Computed values

According to PET-MAD-S 1.6 (machine-learned potential), trigonal ZrHfCN in P3m1, trigonal has a lowest optical phonon at the zone centre (negative if imaginary) of 151.5 cm⁻¹. At the GGA-PBE level, In substituting for Si in Co2HfSi2 in I4/mmm (25% In) shows a density of states within about 0.4 eV of the Fermi level of 0.681 states/eV per atom. According to GGA-PBE, a substitutional Bi impurity at the Mg site in tetragonal Hf2MgN3I in P4/mmm, tetragonal (1 in 4) has a substitution energy of 6.48 eV. According to r2SCAN meta-GGA, tetragonal PtRuNb2 in P4/mmm, tetragonal has a volume of 16.0 Å³ per atom. According to PET-MAD-S 1.6 (machine-learned potential), a substitutional Ga impurity at the Ge site in orthorhombic HfGeO4 in Cmmm, orthorhombic (1 in 4) has a substitution energy of 1.01 eV. According to PBE+D3, a 2D slab of monoclinic BiSbS3 in Cm, monoclinic (3 layers) (remark: doubtful) has an electron affinity of 5.48 eV. According to GGA-PBE, P substituting for S in Au2S in Pn-3m (1 in 8) has a computed widest gap near the Fermi level of 2.002 eV and a computed gap between filled and empty levels of 0.000 eV. At the GFN1-xTB (tight binding) level, orthorhombic SnSi3GeC5 in C222_1, orthorhombic shows a longitudinal speed of sound in a polycrystal of 8.546 km/s, a transverse speed of sound in a polycrystal of 4.956 km/s and an elastic Debye temperature of 718.3 K. According to r2SCAN+SOC, monoclinic ordered Ge0.25Sn0.75 in P2/m, monoclinic has a density of states within about 0.4 eV of the Fermi level of 0.081 states/eV per atom. According to GGA-PBEsol, a substitutional Hg impurity at the Al site in tetragonal Al2AsPO8 in I-4, tetragonal (1 in 4) has a net spin moment of the cell of 1 μB and a largest spin moment on one atom of 0.188 μB. According to GGA-PBEsol, orthorhombic SnCuInAg in Pmn2_1, orthorhombic has a volume of 19.8 Å³ per atom. According to EAM (force field), the (100) surface of TiFe3Co2 in Cmmm (4.0 Å film) has a surface energy of 1.78 J/m².